Simulation summary

compound & symmetry & system & method & remark & shortest K–S bond length, q = +1 [Å] & shortest K–S bond length, q = 0 [Å] & shortest K–S bond length, q = -1 [Å] \\
\hline
Ge4SeS3 & P-1 & interstitial K, an ordered alloy & HSE06 & the guest may have taken a host atom's site; this charge state isn't settled & 2.97 & 3.00 & 3.00 \\